Ga5Al3N8 (Cm), biaxially strained by +2.4% in the (001) plane, cell otherwise fixed / MACE-MPA-0 (machine-learned potential) / strain-induced change in total energy: 16.90 meV per atom / mean biaxial stress (tension positive): 9.627 GPa
TmMn6Al6 (Immm) / DFT-PBE / V/N: 14 Å3/atom
PtPdF8 (C2), +1% uniaxial strain along [100], other dimensions held / DFT-PBEsol (remark: doubtful: the k-points may have missed a band edge, or a crossing of bands) / electron effective mass m*: 3.40 mₑ
Y2ScAlN4 (R3m) / DFT-PBEsol / calculated lowest direct bandgap: 1.059 eV
NaPSeTe (P3m1), at a pressure of 4.5 GPa / PBE+D3 / V/N: 28 Å3/atom
GdY2Ge4 (Cmcm) / PBE+U / a-axis lattice constant: 4.095 Å / b-axis lattice constant: 10.77 Å / length of lattice vector c: 14.35 Å
FeCo3Pt2 (P3m1) / DFT-r2SCAN / calculated band gap: 0.0 eV
ZrSiO4 (I41/a), in the ZrGeO4 lattice / GW (G0W0 from PBE) / calculated lowest direct bandgap: 5.907 eV
Na2Mn2AsSb (P4mm), (001) plane strained biaxially by -1.5% / PET-OMat-S (machine-learned potential) (remark: doubtful: it relaxed to a cell whose proportions differ from the given one's by over 8%) / V/N: 20 Å3/atom
Al4PAs2Sb (Pmm2), (001) plane strained biaxially by +3% / DFT-PBEsol (remark: doubtful) / total (electronic + ionic) dielectric constant: 13
RuCo5 (C2/m), (100) plane strained biaxially by -2% / DFT-PBEsol / first-shell Co bond distance (max.): 2.525 Å / perpendicular strain ε_⊥ along the (100) normal: 0.811 %
CuBiOTe (P4/nmm), ε_[001] = -3%, uniaxial / PET-OMAD-S (machine-learned potential) / strain-induced change in total energy: 3.028 meV per atom / σ (uniaxial, tension positive): -1.635 GPa
BaSrHf2O6 (P4/mmm), +0.75% biaxial strain in the (001) plane / DFT-PBEsol / mean biaxial stress (tension positive): 2.939 GPa
NbP (P-6m2) / DFT-r2SCAN / V/N: 16 Å3/atom
TaSi4CGe4 (Cm) / PET-MAD-S 1.6 (machine-learned potential) / ΔE_f: 0.3 eV atom⁻¹
K2Ni3SbO8 (R-3m) / DFT-PBEsol / total magnetic moment per atom: 0.2 μB per atom